{"compound": "S outdiffusion at Rh(211) (stepped surface)", "system": "1.4 S atoms/nm², from the lowest-energy site at a depth of 2.15–4.3 Å to the lowest-energy site within 2.15 Å below the surface", "method": "BEEF-vdW on rescaled rev-vdW-DF2 geometries", "remark": "not checked against measurements; metastable, as a structure with a displaced host atom lies lower; the saddle leads to a state with a displaced host atom; not the effective barrier, as the route passes a lower minimum that would trap the atom", "saddle-point energy relative to the initial site, ZPE not included [eV]": 0.36}
{"compound": "Cl migration (outward) at PtSi(011) (Si termination)", "system": "axes b < a < c, 1.3 Cl atoms/nm², from its most stable site 2.37 to 4.73 Å deep to that on the surface", "method": "r2SCAN+rVV10 on rescaled rev-vdW-DF2 geometries", "remark": "not checked against measurements; metastable, as a structure with a displaced host atom lies lower; the saddle leads to a state with a displaced host atom; not the effective barrier, as the route passes a lower minimum that would trap the atom", "saddle-point energy relative to the initial site, ZPE not included [eV]": 0.16}